Formula & Space group & System & Theory & Remark & Result \\
\hline
(110) tetragonal FePt$_5$Zn$_4$ surface & P4/mmm & slab thickness = 4.0 Å & r²SCAN & - & work function 4.92 eV \\
(100) tetragonal IrCo$_2$Pt surface & P4/nmm & slab thickness = 5.6 Å & MACE-MPA-0 (machine-learned potential) & - & surface energy 2.34 J/m² \\
monoclinic Co$_2$Pt$_2$Ni$_5$ & C2/m & - & PBEsol+SOC & - & density of states within about 0.4 eV of the Fermi level 1.357 states/eV per atom; largest spin moment on one atom 1.799 μB; largest orbital moment on one atom, in size 0.082 μB \\
CsRbLi2Cd2Te4 & C222 & - & HSE & - & transverse speed of sound in a polycrystal 1.460 km/s; elastic Debye temperature 149.6 K \\
orthorhombic Sc$_6$MnGa$_5$ & Immm & - & r²SCAN & - & density of states within about 0.4 eV of the Fermi level 0.368 states/eV per atom \\
(010) monoclinic Cs$_2$TiF$_4$Cl$_2$ surface & C2/m & slab thickness = 6.9 Å & HISS+SOC & - & calculated band gap 5.69 eV \\
tetragonal LaIrGa$_3$ & I4mm & - & SCAN+rVV10 & - & density of states within about 0.2 eV of the Fermi level 0.548 states/eV per atom \\
HfZrAg2 & - & (110) film, about 7 Å thick, with Lu for the outermost Zr & r²SCAN & - & density of states within about 0.2 eV of the Fermi level 0.781 states/eV per atom \\
trigonal CdHgTe$_2$ & P3m1 & bismuth-on-tellurium substitution (site 4 of 6), substitution level 1/24 & HSE & - & calculated gap between filled and empty levels 0.000 eV \\
(001) tetragonal NbNi$_2$ surface & I4/mmm & slab thickness = 15.6 Å & r²SCAN & - & work function 5.11 eV \\
monoclinic Tl$_2$WCl$_4$Br$_2$ & C2/m & - & HSE & doubtful: it includes the strain energy of another functional's geometry & formation energy -0.83 eV per atom \\
(100) tetragonal InAl$_2$P$_2$As surface & I-4m2 & slab thickness = 4.0 Å & r²SCAN & - & electron affinity 3.44 eV \\